Calculated properties

crystal & symmetry & functional & remark & magnetic moment [μ_B/atom] \\
\hline
tetragonal ZrSiTe & P4/nmm, no. 129 & r²SCAN+D4 & - & 0.00 \\
monoclinic TaIr8As23 & Pm, no. 6 & r2SCAN & - & 0.00 \\
Nb2Te3 & C2/m & r²SCAN+rVV10 & - & 0.00 \\
tetragonal Cs2CaCl4 & I4/mmm, no. 139 & r²SCAN+rVV10 & - & 0.00 \\
tetragonal MgPbP2 & I-42d, no. 122 & r²SCAN+rVV10 & - & 0.00 \\
orthorhombic Ba2ZnAs2 & Ibam, no. 72 & HSE06 & - & 0.00 \\
orthorhombic Zn3Te2Se & Imm2, no. 44 & r2SCAN & - & 0.00 \\
tetragonal CuFeSe2 & P-42m, no. 111 & r2SCAN & - & 0.00 \\
Cd2AuGaSe2S2 & Cm & r²SCAN+rVV10 & - & 0.00 \\
orthorhombic PbGa2O5 & Cmcm, no. 63 & HSE06 & - & 0.00 \\
La12Ni6Ga & Im-3 & r2SCAN & - & 0.00 \\
orthorhombic YZrNi2 & Pmma, no. 51 & r2SCAN & - & 0.00 \\
monoclinic V2WO8 & Cm, no. 8 & r2SCAN & - & 0.00 \\
orthorhombic KLiBi2S4 & Cmcm, no. 63 & r²SCAN+rVV10 & - & 0.00 \\
orthorhombic LaGaSn & Cmcm, no. 63 & r²SCAN+rVV10 & - & 0.00 \\
tetragonal CrGeO4 & I4_1md, no. 109 & r2SCAN & - & 0.33 \\
tetragonal PrIr2Ga2 & P4/nmm, no. 129 & r2SCAN & 4f moments left out & 0.00 \\
orthorhombic Cu2GeSe3 & Imm2 & r²SCAN+rVV10 & - & 0.00 \\
Fe2Zn3 & I4/mmm & r2SCAN & - & 1.05 \\
monoclinic Sc2InSe4 & C2/m, no. 12 & r2SCAN & - & 0.00 \\
monoclinic SrAl(HAsO4)(AsO4)·2H2O & P2_1, no. 4 & r²SCAN+rVV10 & - & 0.00 \\
cubic Sr3N2 & Ia-3, no. 206 & r²SCANh & - & 0.00 \\
Sc4As3S & R-3m & r2SCAN & - & 0.00 \\
tetragonal Ca5Bi3O & I4/mcm, no. 140 & r2SCAN & - & 0.00 \\